Calculations on Bi1 C2 Pb1 Sc4 (P6̄m2) with r²SCAN yield a formation energy per atom of -0.77 eV atom⁻¹. With r²SCAN, we obtain for WPt4Cu (C2/m) a color coordinate L* of 82, a redness (a*) of 2, a b* (CIELAB color) of -1 and a C* (CIELAB color) of 2. Calculations on La2MgAu3Zn4 (P-4m2) with r²SCAN yield an unsigned quadrupole coupling constant (QCC) of Mg of 4.93 MHz and a highest nuclear quadrupole resonance frequency of magnesium of 1.48 MHz. With r²SCAN, we obtain for Na4Pm3ErS8 (R-3m) an energy separation between the two highest valence bands of 0.00 eV. Calculations on SrPd5As3 (Cmcm) with r²SCAN yield a free-carrier plasma energy without interband screening of 2.63 eV, an unscreened plasma energy (minimum over polarisation directions) of 2.20 eV, a lowest plasmon frequency of 12.74 eV, a −ε′/ε″ (633 nm) of 0.29, a solar absorptivity of the opaque material of 43 % and a visible light transmission (VLT) through a 10 nm film of 32 %. Calculations on Ge2 In3 La3 Pt1 (P6̄2m) with r²SCAN yield a computed band gap including spin-orbit coupling of 0.00 eV. With r²SCAN, we obtain for Y2Ag4Al3 (Fmmm) (remark: elastically unstable) a C44 of 56.6 GPa, a C55 of -27.5 GPa and a C66 of 55.0 GPa. With r²SCAN, we obtain for Cu2 Sc2 Sn1 (P4/mbm) a n(Sn 5p) per atom summed over filled states of 3.3 and a band center ε_5p − EF of occupied Sn states of -3.03 eV. With r2SCAN+U, we obtain for cobalt ludwigite (Co₃O₂(BO₃)) an energy above the convex hull of 27 meV/atom and a ρ_calc of 5.36 g/cc. With r²SCAN, we obtain for Au1 Ca2 Sn1 (Amm2) an absorptive part of the interband relative permittivity at 3 eV of 9.5 and an absorptive part of the interband relative permittivity at 5 eV of 4.8. With r²SCAN, we obtain for Co1 Fe1 Sc1 Ta1 (F4̄3m) a real dielectric function ε1(633 nm) of 11 and an imaginary dielectric function ε2(633 nm) of 26. Calculations on Ca2 Pt3 Si1 (P6₃/mmc) with r²SCAN yield a C11 of 260 GPa, a C12 of 80.1 GPa, a C13 of 77.6 GPa, a C33 of 226 GPa and a C44 of 38.2 GPa.